Calculated properties

r2SCAN+rVV10 gives the reaction Si-N + HF → Si-F + H-N of one molecule with one Si-N bond in hydrogenated amorphous silicon nitride (SiN:H) with 20% H (modelled as Si44N62H26) (at one 1.76 Å bond picked as typical, with the attacked Si bonded to 4 N, and the leaving N to 3 Si at angles of 120° and 122° to the bond, with the molecule beside it, before it reacts) (remark: the glass is a bond-switching model) a Si(attacked)–N(leaving) distance of 1.76 Å, a Si–F distance (attacked atom to the molecule's F) of 4.78 Å, a distance between the F of the molecule and the transferred H of 1.01 Å and a distance of the transferred hydrogen atom from the leaving nitrogen atom of 2.99 Å.